Calculations on the reaction H* + H* → H2(g) (recombinative desorption) at neighbouring atoms of two dimers in one row (Si-H and Si-H) on H/Si(001)-(2×1) with ε∥ = −3.0% (2.22 nm² supercell) with r²SCAN+rVV10 (remark: this method missed its lab check on barriers) yield an activation barrier of 2.34 eV, a reverse barrier height with respect to the products in their adsorbed state of 0.03 eV and an overall energy barrier including desorption (largest rise from any state to a later one) of 2.35 eV. With rev-vdW-DF2//r²SCAN+rVV10, we obtain for the etch step (*O)3SiF + CH3F(g) → (*O)2SiF2 + *OCH3 (CH3F breaking the Si-O back bond) on (101) face of low cristobalite (SiO2) bearing 4.9 F atoms per nm² (cell area 1.63 nm²) (remark: r2SCAN+rVV10 missed its lab check on barriers) a barrier height ΔE‡ above the adsorbed pre-reaction complex of 2.54 eV, a relative TS energy (separated reactants = 0) of 2.29 eV, a backward barrier of 2.04 eV and a largest energy rise from any state to a later one on the reaction profile (overall barrier) of 2.54 eV. With rev-vdW-DF2//r²SCAN+rVV10, we obtain for the reaction N-H* + SiMe2(NMe2)2 → N-SiMe2(NMe2)* + HNMe2 (SiMe2(NMe2)2 = bis(dimethylamino)dimethylsilane) on amorphous Si3N4 with 4.3 NH2 and 4.3 NH per nm² (1.16 nm² cell) (remark: r2SCAN+rVV10 missed its lab check on barriers; its edge-sharing tetrahedra may be unusually reactive; one patch of a glass that a learned potential made; the slab has a lower form) a barrier height measured from the adsorbed state of 1.38 eV and an ETS − E(separated reactants) of 0.72 eV. With rev-vdW-DF2//r²SCAN+rVV10, we obtain for the etch step (*Si)GeH3 + *Si-H → *Si + *Si + GeH4(g) (GeH4 leaving, with a neighbour's H; once the site has reacted with 2 H2) on Si0.5Ge0.5(100)-(2×1), with one H on each dimer atom (at the Ge that starts bonded to H at 1.53, H at 1.53, H at 1.54 and Si at 2.39 Å, whose 2.39 Å bond breaks, 1.22 nm² cell) (remark: r2SCAN+rVV10 missed its lab check on barriers; one random arrangement of the alloy) an energy barrier of 2.01 eV.